Computed values

| Formula | Functional | Remark | Thermochemical threshold energy at 0 K [eV] |
|---|---|---|---|
| gas-phase dissociative electron attachment e⁻ + MoCl(NMe2) → Mo(NMe2) + Cl⁻ | CCSD(T)//ωB97X-D3(BJ) | not checked against measurements | 1.12 |